DFT results

Task: estimate the ωB97M-V//ωB97X-D3(BJ) result for the exit-channel complex of the gas-phase WOF4 + SiH2I2 → WOF3I + SiH2FI ligand exchange (singlet state) (remark: not checked against measurements).
Answer: relative enthalpy at 298 K (vs. separated reactants) -46.9 kJ mol⁻¹